cubic BAs (F-43m), Pd substituting for B, 1 in 27 | r²SCAN | lattice parameter a 4.817 angstrom | average nearest-neighbor distance at the 4-coordinate dopant site 2.313 angstrom | change in cell volume per atom 2.099 %